Cs2TlAs in Amm2 by DFT (PBEsol) (remark: without LO-TO splitting) => highest optical phonon frequency at Γ 152 cm^-1
CdFeIr2 in Fm-3m by DFT (PBEsol) (remark: without LO-TO splitting) => highest optical phonon frequency at Γ 217 cm^-1
Sc2TaN3O in Immm by HISS (remark: without LO-TO splitting) => highest optical phonon frequency at Γ 869 cm^-1
CaZrIrAl in F-43m by DFT (PBEsol) (remark: without LO-TO splitting) => highest optical phonon frequency at Γ 304 cm^-1